Relaxed structures from a DFT study of Sb on Co's site at the basal ⟨a⟩ edge dislocation in Co (P63/mmc)

They can include metastable forms and reference structures, such as a clean host or a free molecule. Learned potentials proposed many of the starting structures, and made any amorphous part.

The defect in the dipole's cell (Co743Sb, net moment 1231.3 μB), relaxed in RPBE with the first 504 atoms held:
744
Lattice="39.1538 0 0 0.0682 24.4975 2.1788 0 0 8.7151" pbc="T T T"
Co 9.427 5.296 0.511
Co 12.111 5.293 0.528
Co 4.012 5.225 0.642
Co 6.728 5.303 0.561
Co 14.832 5.261 0.603
Co 19.924 0.987 0.742
Co 1.569 1.085 0.725
Co 17.309 1.12 0.718
Co 4.181 1.202 0.7
Co 14.694 1.227 0.691
Co 6.795 1.272 0.68
Co 9.428 1.291 0.673
Co 12.07 1.279 0.676
Co 25.227 4.828 0.71
Co 27.77 4.785 0.712
Co 30.311 4.782 0.713
Co 32.853 4.818 0.712
Co 22.678 4.904 0.705
Co 35.397 4.888 0.71
Co 20.113 5.01 0.694
Co 37.952 4.985 0.704
Co 1.378 5.101 0.686
Co 17.511 5.135 0.667
Co 27.724 0.73 0.791
Co 25.126 0.775 0.777
Co 22.529 0.862 0.76
Co 5.88 9.446 0.857
Co 10.704 9.447 0.927
Co 8.297 9.457 0.914
Co 13.114 9.45 0.887
Co 8.098 3.301 1.234
Co 10.758 3.294 1.22
Co 2.815 3.167 1.345
Co 16.056 3.208 1.316
Co 5.452 3.277 1.287
Co 13.414 3.287 1.257
Co 29.032 2.748 1.447
Co 23.881 2.838 1.432
Co 26.457 2.773 1.443
Co 31.605 2.765 1.446
Co 34.178 2.823 1.438
Co 21.295 2.939 1.408
Co 36.756 2.914 1.421
Co 0.197 3.033 1.391
Co 18.688 3.068 1.37
Co 26.546 6.84 1.409
Co 29.05 6.818 1.407
Co 31.555 6.834 1.409
Co 24.046 6.899 1.417
Co 34.058 6.886 1.416
Co 21.556 6.989 1.432
Co 36.555 6.968 1.428
Co 39.034 7.077 1.449
Co 24.162 10.996 1.392
Co 21.711 11.099 1.433
Co 21.816 15.221 1.413
Co 19.091 7.109 1.463
Co 2.326 7.209 1.496
Co 16.668 7.256 1.538
Co 19.27 11.233 1.478
Co 16.831 11.371 1.524
Co 19.377 15.364 1.459
Co 16.923 15.485 1.489
Co 7.018 15.61 1.521
Co 9.498 15.634 1.53
Co 11.977 15.621 1.527
Co 14.454 15.571 1.511
Co 4.726 7.351 1.606
Co 4.603 11.448 1.552
Co 7.053 11.51 1.598
Co 9.497 11.519 1.625
Co 11.937 11.513 1.614
Co 14.385 11.471 1.573
Co 7.105 7.394 1.748
Co 14.284 7.38 1.679
Co 9.499 7.357 1.81
Co 11.901 7.366 1.789
Co 8.084 5.301 2.708
Co 10.768 5.293 2.689
Co 13.466 5.29 2.739
Co 2.685 5.163 2.847
Co 16.184 5.202 2.819
Co 5.364 5.279 2.782
Co 24.104 8.946 2.848
Co 26.58 8.887 2.831
Co 24.179 13.047 2.793
Co 21.736 13.16 2.842
Co 21.909 17.282 2.842
Co 23.828 0.813 2.948
Co 21.228 0.921 2.93
Co 0.264 1.021 2.915
Co 2.875 1.147 2.892
Co 18.617 1.054 2.909
Co 5.487 1.244 2.867
Co 16.001 1.18 2.883
Co 8.109 1.286 2.854
Co 10.75 1.288 2.852
Co 13.384 1.26 2.861
Co 26.499 4.802 2.89
Co 29.041 4.779 2.891
Co 31.582 4.795 2.891
Co 34.124 4.849 2.89
Co 23.953 4.862 2.887
Co 36.673 4.933 2.886
Co 0.084 5.042 2.875
Co 21.398 4.954 2.88
Co 18.818 5.07 2.862
Co 21.639 9.041 2.872
Co 19.189 9.169 2.905
Co 2.234 9.27 2.934
Co 19.297 13.301 2.887
Co 16.854 13.429 2.932
Co 19.474 17.422 2.902
Co 17 17.535 2.927
Co 14.507 17.618 2.94
Co 6.996 17.656 2.944
Co 9.501 17.681 2.947
Co 12.005 17.668 2.946
Co 17.234 21.588 2.938
Co 4.356 21.657 2.92
Co 6.929 21.723 2.91
Co 12.077 21.736 2.91
Co 14.652 21.68 2.919
Co 9.502 21.751 2.907
Co 26.424 0.747 2.964
Co 16.754 9.315 2.956
Co 4.665 9.403 2.997
Co 14.325 9.43 3.032
Co 4.591 13.5 2.958
Co 14.402 13.522 2.971
Co 7.047 13.562 2.987
Co 9.499 13.581 2.998
Co 11.949 13.57 2.994
Co 22.46 21.324 3.022
Co 19.834 21.465 2.972
Co 9.501 9.449 3.107
Co 7.091 9.462 3.068
Co 11.908 9.45 3.091
Co 6.774 3.299 3.437
Co 9.428 3.297 3.399
Co 12.088 3.293 3.412
Co 1.503 3.099 3.549
Co 17.375 3.14 3.523
Co 4.133 3.23 3.496
Co 14.736 3.26 3.465
Co 25.169 2.801 3.617
Co 27.744 2.755 3.625
Co 30.319 2.752 3.626
Co 32.892 2.789 3.622
Co 22.59 2.884 3.6
Co 35.466 2.864 3.609
Co 19.995 3.001 3.57
Co 38.051 2.971 3.586
Co 27.798 6.824 3.586
Co 30.302 6.821 3.586
Co 22.799 6.94 3.602
Co 25.295 6.865 3.591
Co 32.807 6.855 3.591
Co 35.308 6.923 3.6
Co 20.319 7.046 3.622
Co 37.798 7.02 3.615
Co 1.109 7.141 3.646
Co 22.936 11.042 3.591
Co 25.389 10.961 3.555
Co 20.49 11.164 3.634
Co 23.031 15.149 3.56
Co 20.598 15.294 3.617
Co 15.861 19.616 3.647
Co 5.689 19.667 3.643
Co 8.231 19.712 3.642
Co 10.772 19.718 3.642
Co 13.314 19.685 3.644
Co 21.213 23.411 3.63
Co 18.601 23.545 3.607
Co 3.012 23.633 3.595
Co 5.606 23.722 3.579
Co 13.402 23.739 3.573
Co 15.998 23.662 3.589
Co 8.2 23.768 3.565
Co 10.802 23.773 3.561
Co 17.873 7.18 3.671
Co 3.531 7.281 3.721
Co 18.051 11.304 3.68
Co 3.38 11.396 3.708
Co 15.61 11.429 3.727
Co 18.152 15.428 3.654
Co 15.69 15.533 3.68
Co 5.779 15.585 3.692
Co 8.258 15.627 3.706
Co 10.738 15.632 3.709
Co 13.216 15.601 3.699
Co 23.664 19.266 3.73
Co 21.01 19.397 3.677
Co 18.421 19.517 3.656
Co 23.829 23.294 3.657
Co 15.473 7.331 3.782
Co 5.828 11.487 3.755
Co 8.277 11.519 3.794
Co 10.717 11.517 3.803
Co 13.16 11.499 3.775
Co 5.916 7.396 3.861
Co 13.095 7.382 3.925
Co 8.299 7.373 3.97
Co 10.701 7.354 3.988
Co 6.728 5.302 4.919
Co 9.427 5.296 4.868
Co 12.111 5.294 4.886
Co 14.694 1.227 5.049
Co 6.795 1.272 5.037
Co 9.428 1.291 5.031
Co 12.07 1.279 5.034
Co 1.378 5.101 5.043
Co 17.511 5.135 5.024
Co 4.011 5.226 4.999
Co 14.831 5.261 4.96
Co 25.342 8.911 5.017
Co 27.82 8.871 5.004
Co 22.87 8.989 5.038
Co 22.956 13.097 4.997
Co 20.517 13.23 5.044
Co 23.109 17.205 4.966
Co 27.724 0.73 5.149
Co 25.126 0.775 5.135
Co 22.529 0.862 5.118
Co 19.924 0.987 5.099
Co 1.569 1.085 5.083
Co 17.309 1.12 5.075
Co 4.181 1.202 5.058
Co 25.227 4.828 5.067
Co 27.77 4.785 5.07
Co 30.311 4.782 5.07
Co 32.853 4.818 5.07
Co 22.678 4.904 5.063
Co 35.397 4.888 5.068
Co 20.113 5.01 5.052
Co 37.952 4.985 5.061
Co 20.412 9.102 5.065
Co 1.014 9.201 5.09
Co 17.97 9.241 5.106
Co 3.45 9.34 5.14
Co 18.077 13.368 5.088
Co 15.628 13.481 5.131
Co 20.697 17.355 5.057
Co 18.241 17.482 5.096
Co 5.744 17.63 5.119
Co 13.257 17.647 5.123
Co 15.755 17.58 5.113
Co 8.248 17.673 5.125
Co 10.753 17.679 5.126
Co 18.531 21.53 5.132
Co 15.941 21.639 5.106
Co 5.642 21.695 5.093
Co 8.215 21.742 5.087
Co 10.789 21.749 5.087
Co 13.364 21.713 5.092
Co 5.88 9.446 5.214
Co 15.539 9.382 5.171
Co 13.114 9.45 5.245
Co 5.819 13.536 5.153
Co 8.274 13.576 5.174
Co 10.724 13.579 5.176
Co 13.175 13.552 5.164
Co 23.78 21.263 5.231
Co 21.144 21.395 5.174
Co 10.704 9.447 5.285
Co 8.297 9.457 5.272
Co 5.452 3.278 5.645
Co 8.099 3.301 5.591
Co 10.759 3.294 5.577
Co 13.414 3.287 5.615
Co 0.197 3.033 5.748
Co 18.688 3.068 5.727
Co 2.815 3.167 5.703
Co 16.056 3.208 5.674
Co 24.162 10.996 5.749
Co 6.902 23.75 5.75
Co 9.5 23.775 5.739
Co 12.103 23.761 5.744
Co 29.031 2.748 5.805
Co 23.881 2.838 5.789
Co 26.457 2.773 5.801
Co 31.605 2.765 5.803
Co 34.178 2.823 5.795
Co 21.295 2.939 5.766
Co 36.756 2.914 5.778
Co 26.546 6.84 5.767
Co 29.05 6.818 5.765
Co 31.555 6.834 5.767
Co 24.046 6.899 5.774
Co 34.058 6.886 5.774
Co 21.556 6.989 5.789
Co 36.555 6.968 5.786
Co 19.091 7.109 5.82
Co 39.034 7.077 5.806
Co 21.711 11.099 5.791
Co 19.27 11.233 5.835
Co 21.816 15.221 5.771
Co 19.377 15.364 5.816
Co 16.923 15.485 5.847
Co 19.71 19.459 5.843
Co 17.138 19.57 5.829
Co 6.96 19.694 5.821
Co 9.501 19.72 5.82
Co 12.043 19.706 5.822
Co 14.587 19.655 5.824
Co 22.522 23.348 5.822
Co 25.137 23.254 5.847
Co 19.906 23.478 5.797
Co 17.298 23.608 5.777
Co 4.309 23.683 5.766
Co 14.7 23.706 5.76
Co 2.326 7.209 5.854
Co 16.668 7.256 5.895
Co 4.603 11.448 5.91
Co 16.831 11.371 5.882
Co 14.385 11.471 5.93
Co 7.018 15.61 5.879
Co 9.498 15.634 5.888
Co 11.977 15.621 5.884
Co 14.454 15.571 5.869
Co 22.325 19.331 5.877
Co 4.726 7.352 5.964
Co 14.284 7.38 6.036
Co 7.053 11.51 5.956
Co 9.497 11.519 5.982
Co 11.937 11.513 5.972
Co 7.105 7.393 6.106
Co 11.901 7.366 6.147
Co 9.498 7.357 6.167
Co 10.768 5.293 7.047
Co 5.364 5.28 7.14
Co 8.084 5.301 7.065
Co 13.467 5.29 7.097
Co 2.875 1.147 7.249
Co 5.487 1.244 7.225
Co 16.001 1.18 7.24
Co 8.109 1.286 7.211
Co 10.75 1.288 7.21
Co 13.385 1.26 7.218
Co 26.499 4.802 7.247
Co 29.041 4.779 7.249
Co 31.582 4.795 7.249
Co 34.124 4.849 7.248
Co 23.953 4.862 7.244
Co 36.673 4.933 7.244
Co 0.084 5.042 7.233
Co 21.398 4.954 7.237
Co 18.818 5.07 7.22
Co 2.685 5.163 7.205
Co 16.184 5.202 7.176
Co 24.104 8.946 7.205
Co 26.58 8.887 7.188
Co 21.639 9.041 7.229
Co 24.179 13.047 7.151
Co 21.736 13.16 7.199
Co 19.297 13.3 7.245
Co 21.909 17.282 7.2
Co 26.424 0.747 7.322
Co 23.828 0.813 7.305
Co 21.228 0.921 7.288
Co 0.264 1.021 7.273
Co 18.617 1.054 7.266
Co 19.189 9.169 7.262
Co 2.234 9.27 7.291
Co 16.754 9.314 7.314
Co 16.854 13.429 7.289
Co 4.591 13.5 7.315
Co 14.402 13.522 7.328
Co 7.047 13.562 7.345
Co 19.474 17.422 7.259
Co 17.001 17.535 7.285
Co 14.507 17.618 7.297
Co 6.996 17.656 7.302
Co 9.501 17.681 7.305
Co 12.005 17.668 7.304
Co 19.834 21.465 7.33
Co 17.234 21.588 7.296
Co 4.356 21.658 7.278
Co 6.929 21.723 7.268
Co 12.077 21.736 7.267
Co 14.652 21.68 7.276
Co 9.502 21.751 7.265
Co 4.665 9.403 7.354
Co 14.325 9.43 7.389
Co 7.091 9.461 7.426
Co 11.908 9.45 7.449
Co 9.499 13.581 7.356
Co 11.949 13.57 7.351
Co 22.461 21.324 7.38
Co 9.501 9.449 7.464
Co 6.773 3.299 7.794
Co 9.428 3.296 7.756
Co 12.088 3.293 7.769
Co 14.736 3.26 7.823
Co 19.995 3.001 7.927
Co 38.051 2.971 7.944
Co 1.503 3.099 7.906
Co 17.375 3.14 7.881
Co 4.133 3.23 7.853
Co 27.798 6.824 7.944
Co 30.302 6.821 7.944
Co 25.295 6.865 7.948
Co 32.807 6.855 7.948
Co 22.936 11.042 7.948
Co 25.389 10.961 7.912
Co 23.031 15.149 7.917
Co 5.605 23.722 7.937
Co 13.402 23.739 7.93
Co 15.998 23.662 7.947
Co 8.2 23.768 7.922
Co 10.802 23.773 7.919
Co 25.169 2.801 7.975
Co 27.744 2.755 7.982
Co 30.319 2.752 7.983
Co 32.892 2.789 7.979
Co 22.59 2.884 7.958
Co 35.466 2.864 7.967
Co 22.799 6.94 7.959
Co 35.308 6.923 7.958
Co 20.319 7.046 7.98
Co 37.798 7.02 7.973
Co 1.109 7.141 8.003
Co 17.873 7.18 8.028
Co 20.49 11.164 7.992
Co 18.051 11.304 8.037
Co 20.598 15.294 7.975
Co 18.152 15.428 8.011
Co 15.69 15.532 8.037
Co 5.779 15.585 8.049
Co 21.01 19.397 8.035
Co 18.421 19.517 8.013
Co 15.861 19.616 8.005
Co 5.689 19.667 8
Co 8.231 19.712 7.999
Co 10.772 19.718 8
Co 13.314 19.685 8.001
Co 23.829 23.294 8.014
Co 21.214 23.411 7.987
Co 18.601 23.545 7.965
Co 3.012 23.633 7.953
Co 3.531 7.281 8.078
Co 15.473 7.33 8.139
Co 3.38 11.396 8.066
Co 15.61 11.429 8.085
Co 5.828 11.487 8.112
Co 13.16 11.5 8.132
Co 8.258 15.627 8.063
Co 10.738 15.632 8.067
Co 13.216 15.601 8.056
Co 23.664 19.265 8.088
Co 5.916 7.397 8.218
Co 8.276 11.519 8.152
Co 10.717 11.517 8.16
Co 8.298 7.372 8.327
Co 10.701 7.354 8.346
Co 13.095 7.382 8.282
Co 23.109 17.205 9.323
Co 25.342 8.911 9.374
Co 27.82 8.871 9.362
Co 22.87 8.989 9.395
Co 20.412 9.102 9.423
Co 1.014 9.201 9.448
Co 22.956 13.097 9.354
Co 20.517 13.23 9.401
Co 18.077 13.368 9.446
Co 20.697 17.355 9.415
Co 5.642 21.695 9.45
Co 8.215 21.742 9.444
Co 10.789 21.749 9.444
Co 13.364 21.713 9.449
Co 17.97 9.241 9.464
Co 3.45 9.34 9.498
Co 15.539 9.382 9.529
Co 5.819 13.536 9.511
Co 15.628 13.481 9.489
Co 8.274 13.576 9.531
Co 10.724 13.579 9.534
Co 13.175 13.551 9.521
Co 18.241 17.482 9.453
Co 5.744 17.63 9.477
Co 13.257 17.647 9.48
Co 15.755 17.58 9.471
Co 8.248 17.673 9.482
Co 10.753 17.679 9.484
Co 21.144 21.395 9.532
Co 18.531 21.53 9.49
Co 15.941 21.639 9.463
Co 23.78 21.263 9.588
Co 17.298 23.608 10.134
Co 4.309 23.683 10.124
Co 6.902 23.75 10.108
Co 14.7 23.706 10.117
Co 9.5 23.776 10.097
Co 12.103 23.761 10.102
Co 22.325 19.33 10.234
Co 19.71 19.459 10.2
Co 17.138 19.57 10.187
Co 6.96 19.694 10.178
Co 9.501 19.72 10.178
Co 12.043 19.706 10.179
Co 14.587 19.655 10.181
Co 22.522 23.348 10.18
Co 25.137 23.254 10.204
Co 19.906 23.478 10.154
Co 38.118 0.961 0.746
Co 30.323 0.733 0.793
Co 32.922 0.766 0.781
Co 35.518 0.845 0.764
Co 24.244 15.087 1.343
Co 26.615 10.936 1.365
Co 29.065 10.917 1.357
Co 31.516 10.92 1.362
Co 33.973 10.967 1.383
Co 36.428 11.06 1.425
Co 36.343 15.182 1.401
Co 38.783 15.326 1.45
Co 38.874 11.195 1.465
Co 2.16 11.331 1.507
Co 2.08 15.453 1.481
Co 4.544 15.548 1.504
Co 29.033 17.145 2.544
Co 26.653 17.124 2.586
Co 31.355 17.114 2.586
Co 26.625 12.989 2.749
Co 29.065 12.977 2.731
Co 31.503 12.971 2.746
Co 24.288 17.135 2.714
Sb 33.851 17.169 2.702
Co 29.058 8.863 2.823
Co 31.537 8.877 2.83
Co 34.017 8.926 2.846
Co 33.967 13.006 2.786
Co 36.423 13.112 2.829
Co 36.349 17.25 2.829
Co 36.817 0.9 2.936
Co 36.49 9.013 2.867
Co 38.947 9.131 2.893
Co 38.858 13.26 2.875
Co 2.144 13.394 2.916
Co 38.716 17.389 2.894
Co 2.02 17.506 2.92
Co 4.5 17.596 2.934
Co 1.778 21.559 2.94
Co 29.023 0.726 2.973
Co 31.624 0.744 2.967
Co 34.22 0.8 2.953
Co 35.724 21.333 3.018
Co 38.338 21.441 2.972
Co 25.098 21.223 3.08
Co 27.746 21.207 3.125
Co 30.406 21.207 3.127
Co 33.053 21.239 3.096
Co 27.862 15.046 3.438
Co 30.267 15.041 3.436
Co 27.839 10.922 3.538
Co 30.288 10.915 3.538
Co 32.676 14.962 3.497
Co 25.454 15.052 3.486
Co 32.743 10.941 3.551
Co 35.204 11.008 3.584
Co 37.656 11.124 3.626
Co 35.159 15.04 3.569
Co 37.576 15.253 3.609
Co 0.859 15.392 3.646
Co 3.148 19.591 3.647
Co 36.965 23.397 3.637
Co 0.415 23.514 3.614
Co 0.942 11.263 3.665
Co 3.312 15.505 3.673
Co 37.166 19.383 3.681
Co 0.594 19.489 3.656
Co 26.445 23.229 3.676
Co 29.079 23.212 3.683
Co 31.713 23.232 3.678
Co 34.347 23.287 3.659
Co 26.384 19.206 3.813
Co 29.067 19.206 3.843
Co 31.737 19.207 3.824
Co 34.533 19.37 3.767
Co 27.856 17.138 4.735
Co 30.247 17.132 4.741
Co 25.479 17.111 4.819
Co 25.403 13.01 4.949
Co 27.847 12.98 4.915
Co 30.285 12.974 4.913
Co 32.614 17.081 4.906
Co 30.297 8.866 5.004
Co 32.778 8.898 5.016
Co 35.255 8.965 5.035
Co 32.734 12.984 4.952
Co 35.193 13.057 4.995
Co 37.635 13.19 5.032
Co 35.085 17.199 5.012
Co 37.492 17.324 5.044
Co 30.323 0.73 5.149
Co 32.923 0.767 5.138
Co 35.517 0.845 5.123
Co 38.117 0.958 5.104
Co 37.72 9.069 5.058
Co 0.921 13.329 5.075
Co 3.367 13.451 5.117
Co 0.78 17.451 5.088
Co 3.254 17.555 5.108
Co 0.482 21.5 5.134
Co 3.069 21.612 5.108
Co 37.026 21.377 5.175
Co 26.42 21.208 5.285
Co 29.077 21.204 5.308
Co 31.737 21.204 5.294
Co 34.389 21.271 5.256
Co 26.662 15.044 5.636
Co 29.067 15.047 5.61
Co 31.472 15.023 5.641
Co 26.614 10.935 5.723
Co 29.063 10.917 5.716
Co 31.513 10.922 5.721
Co 33.973 10.968 5.742
Co 24.243 15.087 5.701
Co 33.913 15.057 5.689
Co 36.431 11.062 5.782
Co 38.876 11.196 5.824
Co 36.351 15.188 5.757
Co 38.786 15.327 5.808
Co 2.081 15.452 5.839
Co 38.458 19.432 5.844
Co 1.872 19.542 5.829
Co 4.419 19.633 5.824
Co 33.029 23.248 5.846
Co 35.656 23.334 5.826
Co 38.267 23.45 5.805
Co 1.715 23.576 5.783
Co 2.162 11.331 5.865
Co 4.544 15.548 5.862
Co 35.853 19.323 5.89
Co 27.762 23.215 5.859
Co 30.401 23.215 5.858
Co 25.022 19.218 5.951
Co 27.731 19.205 6.014
Co 30.406 19.201 6.017
Co 33.136 19.212 5.956
Co 26.669 17.123 6.941
Co 29.064 17.143 6.907
Co 31.463 17.116 6.962
Co 26.627 12.989 7.107
Co 29.068 12.978 7.09
Co 31.508 12.972 7.108
Co 33.962 13.017 7.145
Co 24.295 17.136 7.071
Co 33.86 17.104 7.057
Co 29.058 8.864 7.181
Co 31.537 8.876 7.188
Co 34.017 8.925 7.204
Co 36.49 9.013 7.225
Co 36.415 13.12 7.187
Co 38.854 13.263 7.233
Co 36.266 17.248 7.167
Co 38.698 17.389 7.247
Co 29.021 0.729 7.329
Co 31.623 0.743 7.323
Co 34.22 0.8 7.308
Co 36.818 0.9 7.291
Co 38.947 9.132 7.251
Co 2.142 13.395 7.274
Co 2.011 17.506 7.278
Co 4.498 17.596 7.292
Co 38.332 21.435 7.332
Co 1.776 21.558 7.298
Co 25.098 21.223 7.437
Co 33.057 21.215 7.448
Co 35.709 21.309 7.39
Co 27.744 21.208 7.481
Co 30.395 21.214 7.479
Co 27.867 15.048 7.795
Co 30.274 15.042 7.799
Co 32.69 15.038 7.827
Co 25.456 15.053 7.843
Co 27.84 10.923 7.896
Co 30.289 10.916 7.896
Co 32.744 10.939 7.905
Co 35.201 11.01 7.936
Co 35.128 15.106 7.887
Co 37.653 11.127 7.982
Co 0.941 11.264 8.022
Co 37.56 15.257 7.963
Co 0.852 15.394 8.003
Co 3.31 15.505 8.03
Co 37.154 19.366 8.036
Co 0.589 19.487 8.013
Co 3.147 19.59 8.004
Co 26.445 23.23 8.033
Co 29.08 23.214 8.04
Co 31.719 23.229 8.03
Co 34.34 23.282 8.011
Co 36.96 23.388 7.992
Co 0.414 23.513 7.972
Co 34.485 19.252 8.079
Co 26.379 19.205 8.166
Co 29.057 19.209 8.203
Co 31.72 19.221 8.157
Co 27.857 17.139 9.089
Co 30.252 17.139 9.095
Co 32.633 17.134 9.103
Co 25.48 17.111 9.175
Co 35.102 17.17 9.225
Co 25.404 13.011 9.306
Co 27.848 12.983 9.272
Co 30.288 12.977 9.274
Co 32.732 12.983 9.298
Co 35.197 13.052 9.338
Co 30.297 8.865 9.361
Co 32.777 8.896 9.373
Co 35.255 8.966 9.391
Co 37.721 9.068 9.415
Co 37.634 13.194 9.39
Co 0.921 13.331 9.432
Co 37.489 17.321 9.397
Co 0.778 17.45 9.444
Co 3.367 13.451 9.474
Co 3.254 17.554 9.464
Co 37.027 21.369 9.533
Co 0.481 21.499 9.491
Co 3.069 21.612 9.465
Co 26.419 21.208 9.642
Co 31.714 21.234 9.638
Co 34.393 21.266 9.588
Co 29.07 21.212 9.668
Co 26.666 15.045 9.993
Co 29.074 15.049 9.968
Co 31.49 15.042 9.983
Co 33.911 14.982 10.008
Co 1.714 23.575 10.14
Co 35.853 19.319 10.223
Co 38.458 19.43 10.202
Co 1.872 19.541 10.186
Co 4.42 19.633 10.181
Co 27.759 23.217 10.217
Co 30.395 23.225 10.22
Co 33.034 23.25 10.205
Co 35.654 23.337 10.179
Co 38.265 23.45 10.16
Co 25.023 19.217 10.31
Co 33.057 19.331 10.265
Co 27.721 19.208 10.372
Co 30.397 19.216 10.368
